Calculations on TaZnTl2 (P4/mmm) with WC yield a density of states within about 0.2 eV of the Fermi level of 0.648 states/eV per atom and a mean Fermi velocity of 4.929 10⁵ m/s. Calculations on orthorhombic Mn₃Fe₂Ni₂ (Imm2) (at 5 GPa) with HSE06 yield a density of states within about 0.2 eV of the Fermi level of 0.267 states/eV per atom, a spin polarisation near the Fermi level of -24.02 % and a largest spin moment on one atom of 3.703 μB. Calculations on Pd2CoNi4 (Imm2) with HSE12s yield a density of states within about 0.2 eV of the Fermi level of 0.265 states/eV per atom, a spin polarisation near the Fermi level of -22.68 % and a largest spin moment on one atom of 2.504 μB. With LDA, we obtain for tetragonal W₅Ta (P4/mmm) a density of states within about 0.2 eV of the Fermi level of 0.417 states/eV per atom. Calculations on orthorhombic TiNb₃Ga₄ (Pmm2) with r²SCAN yield a density of states within about 0.2 eV of the Fermi level of 0.382 states/eV per atom. Calculations on hexagonal CdAg₃ (P6₃/mmc) (+1.5% (0001) biaxial strain) with PBEsol yield a density of states within about 0.2 eV of the Fermi level of 0.259 states/eV per atom, an energy relative to the unstrained cell of 3.276 meV/atom and a mean in-plane stress, positive in tension of 2.065 GPa. Calculations on tetragonal Tl₂BaPtO₄ (I4̄m2) (cell parameters taken from K₂BaPtO₄) with r²SCAN (remark: doubtful: a missing or small moment may come from starting with too little spin, or none) yield a density of states within about 0.2 eV of the Fermi level of 1.159 states/eV per atom. With MS1, we obtain for Nb2PtCo3 (R-3m) (-1% uniaxial strain along [1-100]) a density of states within about 0.2 eV of the Fermi level of 1.137 states/eV per atom. Calculations on Mn2RuAuSb2 (P-4m2) (+3% uniaxial strain along [110]) with PBEsol yield a density of states within about 0.2 eV of the Fermi level of 0.512 states/eV per atom, a spin polarisation near the Fermi level of 52.52 %, a largest spin moment on one atom of 3.596 μB, an energy relative to the unstrained cell of 3.005 meV/atom and a uniaxial stress, positive in tension of 1.685 GPa. Calculations on Sc5As4Te (Immm) with vdW-DF yield a density of states within about 0.2 eV of the Fermi level of 0.229 states/eV per atom. With EV93, we obtain for orthorhombic AuCu₄NiSn₂ (Amm2) a density of states within about 0.2 eV of the Fermi level of 0.401 states/eV per atom. With LDA, we obtain for tetragonal Sr₄Zn (I4/mmm) (+2.4% (100) biaxial strain) a density of states within about 0.2 eV of the Fermi level of 0.776 states/eV per atom, an energy relative to the unstrained cell of 7.543 meV/atom and a mean in-plane stress, positive in tension of 1.349 GPa.